Simulation summary

* In3AlAs4 (space group P3m1), (11-20) surface, 6.3 Å film: r2SCAN+rVV10 electron affinity 4.24 eV
* Ba2OsH6 (space group Fm-3m), (111) surface, 18.4 Å film: GGA-PBEsol electron affinity 0.94 eV
* NiSiSe, (100) film, about 8 Å thick: HSE electron affinity 4.61 eV
* Mo$_2$Se$_3$Te (space group Pm), isolated sheet, 1 layer: r2SCAN+D3(BJ) (remark: doubtful) electron affinity 5.25 eV